Computed values

DFT-PBEsol run on polar orthorhombic Hf0.5Zr0.5O2 with both Sn substitution (6.25% of cation sites) and uncompensated O-site vacancies (3.12% of O sites), σ = 0, Hf15Zr15Sn2O62 SQS (one configuration), homogeneous P reversal through Pbcm, O anions traversing the metal planes (remark: the same calculation in r2SCAN+rVV10 missed its lab check; real films switch at far lower fields) finished: intrinsic coercive field from the maximum slope of the switching path, forward = 14.7 MV/cm, intrinsic coercive field from the maximum slope of the switching path, backward = 15.3 MV/cm